DFT results

When the (11-20) surface plane of Pt2AgB (R3m) (film 4.5 angstroms in thickness) is calculated with HSE06 hybrid DFT, the calculated band gap is 0.00 eV.